orthorhombic Au8CuIn2 (Immm), (001)-oriented surface, thickness t = 5.9 Å | DFT (r2SCAN) (remark: doubtful) | density of states within about 0.2 eV of the Fermi level: 0.266 states/eV per atom
hexagonal V2IrC (P63/mmc) | vdW-DF-C09 | density of states within about 0.2 eV of the Fermi level: 0.622 states/eV per atom
orthorhombic Mg3Au2Zn2 (Cmmm), (100)-oriented surface, thickness t = 10.1 Å | optPBE-vdW (remark: doubtful) | density of states within about 0.2 eV of the Fermi level: 0.352 states/eV per atom
orthorhombic Ir2Ni (Pnma), (001)-oriented surface, thickness t = 7.9 Å | DFT (LDA) | density of states within about 0.2 eV of the Fermi level: 1.754 states/eV per atom